With RPBE//r2SCAN+rVV10, we obtain for the reaction Ru(EtCp)(NC4H4) → C11H12NRu* + H* (by C-H scission, on the surface's metal atoms; Ru(EtCp)(NC4H4) = (ethylcyclopentadienyl)(pyrrolyl)ruthenium) on bare TiN(100) (1.16 nm² cell) (remark: not checked against measurements) a reaction energy (from the separated reactants to the adsorbed products) of 1.06 eV.